Simulation summary

r²SCAN gives substitutional S on the Ru site at the Σ3 (111)[1-10] symmetric tilt grain boundary of CsCl-type RuAl (X_Ru substitutional at the GB, distance to GB plane 1.2 Å, one X atom per 0.62 nm²) (remark: not checked against measurements) a segregation energy from a substitutional site in bulk RuAl (negative if bound) of -1.33 eV.